second activated complex formed as F⁻ breaks the Ta–O bond of TaO(OH)2-OTaO(OH)2 (a cluster mimicking Ta2O5) in aqueous solution, 4 further explicit waters, etchant at 1 mol/L, a path on which the metal first binds the new group; at this point: 2 H transfers by ωB97M-V/SMD//B3LYP-D4 => Wiberg bond index (WBI) for the Ta-O bond to the departing group 0.61, IAO-derived charge of the tantalum center 2.01 e, charge of the departing O atom in the intrinsic atomic orbital basis -0.86 e
reaction intermediate for Ta–O bond cleavage by F⁻ in TaO(OH)2-OTaO(OH)2 (Ta2O5 cluster model) in aqueous solution, 2 further explicit waters, etchant at 1 mol/L, a path on which the metal first binds the new group; at this point: with the bond whole and a new group other than water on the metal by ωB97M-V/SMD//B3LYP-D4 => Wiberg bond index (WBI) for the Ta-O bond to the departing group 0.85, IAO-derived charge of the tantalum center 1.92 e, charge of the departing O atom in the intrinsic atomic orbital basis -0.85 e, bond order (Wiberg) of the new Ta–F linkage 0.59